Calculated properties

compound	case	method	product ρλ of resistivity and mean free path (constant mean free path, along a) [×10⁻¹⁶ Ω m²]	product ρλ of resistivity and mean free path (constant mean free path, along c) [×10⁻¹⁶ Ω m²]	product ρλ of resistivity and mean free path (constant mean free path, from the conductivity's mean over directions) [×10⁻¹⁶ Ω m²]
C14 Be2W	at the r2SCAN equilibrium geometry	r2SCAN meta-GGA	21.2	13.2	17.6